DFT results

Compound; System; Theory; Remark; Result
Al diffusion along the Σ5(210)[001] STGB in fcc Rh; -; r2SCAN; this method missed its lab check; "energy of substitutional Al above the most favourable Al configuration there 0.00 eV; excess energy of the Al_Rh–V_Rh defect complex over the most favorable Al state there 1.15 eV; ΔE_int for Al (interstitial or interstitialcy, relative to the most stable Al state there) 0.54 eV"
interphase-boundary diffusion of Al along coincidence-matched Mo(110)/Ta-terminated WC-prototype TaN(0001); matched at 15:14 surface cells, rotated by 0.4°, TaN strained by 1.4% and -0.7%; RPBE; "the same calculation in r2SCAN missed its lab check; an idealized interface"; "energy of substitutional Al above the most favourable Al configuration there 0.00 eV; excess energy of the Al_Mo–V_Mo defect complex over the most favorable Al state there 2.53 eV"
aluminum diffusion along the coincidence-site-lattice interface between iridium (111) and titanium-terminated TiN(111); matched at 16:13 surface cells, rotated by 13.9°, TiN strained by 0.8% and 0.8%; PBEsol; "the same calculation in r2SCAN missed its lab check; an idealized interface"; energy of substitutional Al above the most favourable Al configuration there 0.00 eV